First-principles data

Task: estimate the r²SCAN result for a cadmium atom occupying a silicon lattice site in ilmenite-type zinc metasilicate (R-3, No. 148) (1 in 14).
Answer: net μ_spin per cell 2 μB and largest atomic spin magnetic moment 0.225 μB

Task: estimate the LDA result for Ti4O (Pmmm, No. 47).
Answer: N(E) within ~0.4 eV of EF 0.752 states/eV per atom

Q: What does GGA-PBEsol give for a neutral hydrogen interstitial defect in Cu2MnGeS4 (Pmn21, No. 31) (32-atom cell)?
A: The net μ_spin per cell is 19 μB and the largest atomic spin magnetic moment is 4.026 μB.

Task: estimate the HSEsol result for a two-dimensional (2D) nanosheet of BiSb3S2Te4 (Pm, No. 6) (1 layer) (remark: doubtful).
Answer: conduction band minimum below the vacuum level 4.27 eV